{"compound": "Au₂CoInPd", "space_group": "P3m1, #156", "system": "+2% uniaxial strain along [0001], other dimensions held", "method": "HISS", "near-Fermi-level density of states (DOS, window half-width ≈ 0.4 eV) [states/eV per atom]": 0.330, "largest single-site spin moment (m_max) [μ_B]": 2.060, "total energy per atom referenced to zero strain [meV per atom]": 4.418, "uniaxial tensile stress (negative in compression) [GPa]": 3.381}
{"compound": "Bi₃FeO₇", "space_group": "C222₁, #20", "method": "AM05", "remark": "not the ground state", "near-Fermi-level density of states (DOS, window half-width ≈ 0.4 eV) [states/eV per atom]": 0.311, "spin polarization ratio near the Fermi energy [%]": 15.14, "largest single-site spin moment (m_max) [μ_B]": 2.209}
{"compound": "AgCu₄Ni₅Sb₂", "space_group": "Cm, #8", "method": "GGA-PBEsol", "near-Fermi-level density of states (DOS, window half-width ≈ 0.4 eV) [states/eV per atom]": 0.539}
{"compound": "BiSbY₂Zr₂", "space_group": "I4mm, #107", "method": "optB88-vdW", "near-Fermi-level density of states (DOS, window half-width ≈ 0.4 eV) [states/eV per atom]": 0.946}
{"compound": "Au7Pd2In2", "space_group": "Immm", "method": "r²SCAN", "near-Fermi-level density of states (DOS, window half-width ≈ 0.4 eV) [states/eV per atom]": 0.305}
{"compound": "W6Cu7", "space_group": "R-3m", "method": "r²SCAN", "near-Fermi-level density of states (DOS, window half-width ≈ 0.4 eV) [states/eV per atom]": 0.666}
{"compound": "Mo₆Nb₅Ta", "space_group": "Immm, #71", "system": "-3% biaxial strain in the (100) plane", "method": "GGA-PBEsol", "near-Fermi-level density of states (DOS, window half-width ≈ 0.4 eV) [states/eV per atom]": 0.648, "total energy per atom referenced to zero strain [meV per atom]": 33.88, "direction-averaged in-plane stress σ_ip (positive for tension) [GPa]": -11.44}
{"compound": "MgNi2", "space_group": "Pnma", "method": "HSE", "near-Fermi-level density of states (DOS, window half-width ≈ 0.4 eV) [states/eV per atom]": 0.483, "Hill-averaged shear modulus G_H [GPa]": 49.29, "VRH Young's modulus [GPa]": 130.3, "Poisson's ratio (Hill)": 0.322, "v_L (polycrystal) [km s⁻¹]": 5.447, "polycrystalline transverse sound velocity [km s⁻¹]": 2.790}
{"compound": "Ge₃Ti₄V", "space_group": "I4/mcm, #140", "system": "+2.4% uniaxial strain along [110]", "method": "N12", "near-Fermi-level density of states (DOS, window half-width ≈ 0.4 eV) [states/eV per atom]": 0.965}
{"compound": "Pt3ZnSb2", "space_group": "Cmcm", "system": "on the lattice of Pt3BiSb2", "method": "r²SCAN", "near-Fermi-level density of states (DOS, window half-width ≈ 0.4 eV) [states/eV per atom]": 0.392}
{"compound": "Al₃As₂B₃Sb₄", "space_group": "P3m1, #156", "method": "r²SCAN", "near-Fermi-level density of states (DOS, window half-width ≈ 0.4 eV) [states/eV per atom]": 0.067, "Hill-averaged shear modulus G_H [GPa]": 46.47, "VRH Young's modulus [GPa]": 115.6, "c11 [GPa]": 132.2, "c12 [GPa]": 42.77, "c13 [GPa]": 36.17}
{"compound": "FeTi2S4", "space_group": "Fd-3m", "system": "at 4 GPa", "method": "optB88-vdW", "near-Fermi-level density of states (DOS, window half-width ≈ 0.4 eV) [states/eV per atom]": 0.886, "largest single-site spin moment (m_max) [μ_B]": 2.616}
{"compound": "Au₁₂Cr₂Mo", "space_group": "I4/m, #87", "method": "GGA-PBEsol", "near-Fermi-level density of states (DOS, window half-width ≈ 0.4 eV) [states/eV per atom]": 0.615, "spin polarization ratio near the Fermi energy [%]": 48.24, "largest single-site spin moment (m_max) [μ_B]": 3.459}
{"compound": "AuPd₂Tl", "space_group": "P4₂/mmc, #131", "method": "WC", "near-Fermi-level density of states (DOS, window half-width ≈ 0.4 eV) [states/eV per atom]": 0.377}
{"compound": "AgCrPt₂", "space_group": "P4/mmm, #123", "method": "HSE", "near-Fermi-level density of states (DOS, window half-width ≈ 0.4 eV) [states/eV per atom]": 0.349, "largest single-site spin moment (m_max) [μ_B]": 3.324}
{"compound": "AuCd₂In₂Ir", "space_group": "P4/mmm, #123", "method": "OFR2", "near-Fermi-level density of states (DOS, window half-width ≈ 0.4 eV) [states/eV per atom]": 0.456}
{"compound": "Ag₂Au₉Cu", "space_group": "Cmmm, #65", "system": "at 4 GPa", "method": "r²SCAN", "near-Fermi-level density of states (DOS, window half-width ≈ 0.4 eV) [states/eV per atom]": 0.256}
{"compound": "FeGa2Al6", "space_group": "P-62m", "system": "spins parallel", "method": "LDA (VWN)", "near-Fermi-level density of states (DOS, window half-width ≈ 0.4 eV) [states/eV per atom]": 0.356, "spin polarization ratio near the Fermi energy [%]": -0.13, "largest single-site spin moment (m_max) [μ_B]": 0.331}
{"compound": "BaCrF₆", "space_group": "R3̄m, #166", "system": "spins ferromagnetic", "method": "DFT-LDA", "near-Fermi-level density of states (DOS, window half-width ≈ 0.4 eV) [states/eV per atom]": 0.509, "spin polarization ratio near the Fermi energy [%]": 100, "largest single-site spin moment (m_max) [μ_B]": 1.831}
{"compound": "C₅GeSi₄Sn₂", "space_group": "Pmm2, #25", "method": "r²SCAN", "near-Fermi-level density of states (DOS, window half-width ≈ 0.4 eV) [states/eV per atom]": 0.056}
{"compound": "Ni₆Pd₂SbSn₃", "space_group": "Pmm2, #25", "method": "DFT-LDA", "near-Fermi-level density of states (DOS, window half-width ≈ 0.4 eV) [states/eV per atom]": 0.654}
{"compound": "Pt₄S₄Se₆Ti", "space_group": "P3m1, #156", "system": "+2.25% shear strain between [1-100] and [0001]", "method": "r2SCAN+D3(BJ)", "near-Fermi-level density of states (DOS, window half-width ≈ 0.4 eV) [states/eV per atom]": 0.185, "total energy per atom referenced to zero strain [meV per atom]": 0.612, "shear stress [GPa]": 0.410}
{"compound": "CrO₄Sc", "space_group": "I4₁/amd, #141", "system": "started as Fddd", "method": "DFT-LDA", "near-Fermi-level density of states (DOS, window half-width ≈ 0.4 eV) [states/eV per atom]": 0.418, "spin polarization ratio near the Fermi energy [%]": 83.13, "largest single-site spin moment (m_max) [μ_B]": 0.820, "energy relative to the I41/amd phase [meV per atom]": 0.000}
{"compound": "Ga₃Ru₈SiV₄", "space_group": "Pmmm, #47", "system": "-3% uniaxial strain along [010]", "method": "r²SCAN", "near-Fermi-level density of states (DOS, window half-width ≈ 0.4 eV) [states/eV per atom]": 0.488, "total energy per atom referenced to zero strain [meV per atom]": 13.17, "uniaxial tensile stress (negative in compression) [GPa]": -10.69}
{"compound": "Ba3Sr3Pb2SbGe3", "space_group": "C2", "system": "+2% biaxial strain in the (010) plane", "method": "HSE12s", "near-Fermi-level density of states (DOS, window half-width ≈ 0.4 eV) [states/eV per atom]": 0.468}
{"compound": "AgGaTe2", "space_group": "Amm2", "system": "on the lattice of AgAlTe2", "method": "r²SCAN", "near-Fermi-level density of states (DOS, window half-width ≈ 0.4 eV) [states/eV per atom]": 0.243}
{"compound": "TaWFe4", "space_group": "P-3m1", "method": "GGA-PBEsol", "remark": "doubtful", "near-Fermi-level density of states (DOS, window half-width ≈ 0.4 eV) [states/eV per atom]": 1.255, "spin polarization ratio near the Fermi energy [%]": 4.14, "largest single-site spin moment (m_max) [μ_B]": 1.021}
{"compound": "TaNbC2", "space_group": "Pm", "method": "SCAN", "near-Fermi-level density of states (DOS, window half-width ≈ 0.4 eV) [states/eV per atom]": 0.326}
{"compound": "Ni₁₃Pd₃", "space_group": "P6̄m2, #187", "system": "at 2.5 GPa", "method": "HSE", "near-Fermi-level density of states (DOS, window half-width ≈ 0.4 eV) [states/eV per atom]": 0.393, "spin polarization ratio near the Fermi energy [%]": -49.22, "largest single-site spin moment (m_max) [μ_B]": 1.117}
{"compound": "Pb₅Se₅Te", "space_group": "C2/m, #12", "method": "HSE", "near-Fermi-level density of states (DOS, window half-width ≈ 0.4 eV) [states/eV per atom]": 0.443}
{"compound": "Al₉CuRh₅", "space_group": "R3, #146", "system": "at 9 GPa", "method": "HSE", "near-Fermi-level density of states (DOS, window half-width ≈ 0.4 eV) [states/eV per atom]": 0.327}
{"compound": "In5GaAs2Sb4", "space_group": "Pm", "method": "GGA-PBEsol", "remark": "doubtful", "near-Fermi-level density of states (DOS, window half-width ≈ 0.4 eV) [states/eV per atom]": 0.464}